Simulation summary

With DD-PBE0 on HSE06 geometries, we obtain for a complex of a missing Y atom and substitutional Ge on the Y site (v(Y)–Ge(Y)) in cubic Y2O3 (charge -1, spin 1/2, on the Y site with 6 O at a mean 2.28 Å and the Y site with 6 O at a mean 2.28 Å, about C1 symmetry, nucleus: Y with 6 O at 2.20 to 2.50 Å, 2.22 Å from the atom with the most spin) (remark: this charge is never the stable one; the isotropic part lacks core polarization) an isotropic part of the ⁸⁹Y hyperfine tensor of 8.44 MHz and a ⁸⁹Y uniaxial hyperfine constant (A∥ − a_iso)/2 of -0.26 MHz.